First-principles data

Compound, Symmetry, Case, Theory, Remark, Result, measured
Sb2SSeTe, P21/m, +3% biaxial strain in the (010) plane, HSEsol, -, theoretical min. direct gap 0.858 eV, -
SrPbTeO6, P312, -, PBEsol, -, bulk modulus 86 GPa, -
LiAgCl2, P-4m2, -, RPA@r2SCAN, doubtful: it includes the strain energy of another functional's geometry, ΔE_f -1.31 eV atom⁻¹, -
V3S3SeTe2, Cm, -, HISS, "doubtful: the k-points may have missed a band edge, or a crossing of bands", theoretical bandgap energy 0.81 eV, -
Mg4CuGa, I422, -, PBEsol, -, density of states within about 0.2 eV of the Fermi energy 0.383 states/eV per atom, -
Sr2GeO4, Ama2, -1% biaxial strain in the (010) plane, r2SCAN+D3(BJ), -, theoretical min. direct gap 3.941 eV, -
cubic CdTe, -, +2.25% shear strain between [110] and [001], HSE06, -, theoretical min. direct gap 1.456 eV, "unstrained CdTe (sphalerite, F-43m): band gap 1.5 eV (at Γ)"
HfZnGa2, P4/mmm, on the lattice of TiZnGa2, r2SCAN, -, "density of states within about 0.2 eV of the Fermi energy 0.209 states/eV per atom; Fermi velocity averaged over the Fermi surface 10.03 10⁵ m/s; Drude ħω_p (rms average over x, y and z) 6.526 eV; basal-plane Drude plasma energy ħω_p 6.400 eV; c-axis unscreened plasma energy 6.771 eV; directionally averaged resistivity–mean free path product 13.36 10⁻¹⁶ Ω m²", -
ordered GaAs0.2Sb0.8, Imm2, -, vdW-DF, doubtful: it includes the strain energy of another functional's geometry, ΔE_f -0.17 eV atom⁻¹, -
Sc2HfCo3, P4/mmm, -, MACE-MPA-0 (machine-learned potential), -, maximum zone-centre phonon frequency ω_max of the modelled cell 260.0 cm^-1, -
rutile SnO2, P42/mnm, -, PBEsol, without LO-TO splitting, maximum zone-center phonon frequency (no LO-TO splitting) 733 cm^-1, "highest zone-centre phonon 776 cm⁻¹ (rutile, single crystal, B2g, Raman)"
In6AlP6Sb, R3m, -, rev-vdW-DF2, -, theoretical bandgap energy 0.00 eV, -
RbInO2, R-3m, +1.5% uniaxial strain along [0001], PBEsol, -, theoretical bandgap energy 2.15 eV, -
ordered In0.5Al1.5NP, P3m1, on the lattice of GaAl3N2P2, HISS, -, theoretical bandgap energy 0.95 eV, -
Sr6As3ICl2, C2/m, -, MACE-MPA-0 (machine-learned potential), -, polycrystalline shear wave velocity 2.064 km s⁻¹; Debye temperature from elastic constants 211.3 K, -
Ba2Li3Ge, R-3m, -, PBEsol, without LO-TO splitting, maximum zone-center phonon frequency (no LO-TO splitting) 313 cm^-1, -